Calculated properties

- ScZrP2 in R-3m: PET-OMAD-S (machine-learned potential) lowest optical phonon at the zone centre (negative if imaginary) 181.0 cm⁻¹
- Zr2Nb2CN3 in R3m: SevenNet-0 (machine-learned potential) lowest optical phonon at the zone centre (negative if imaginary) 91.16 cm⁻¹
- Ta3Mo8 in C2/m: PET-MAD-S 1.6 (machine-learned potential) lowest optical phonon at the zone centre (negative if imaginary) 113.1 cm⁻¹
- Hf3Zr2CN4 in I4/mmm: PET-OMAD-S (machine-learned potential) lowest optical phonon at the zone centre (negative if imaginary) 84.34 cm⁻¹